Computed values

Fe2MoAl in Fm-3m
functional: r2SCAN
relative volume expansion due to spin polarization: 6.69 %
magnetic deformation proxy: 1.34 %

YFeSi in P4/nmm
functional: r2SCAN
relative volume expansion due to spin polarization: 4.65 %
magnetic deformation proxy: 3.91 %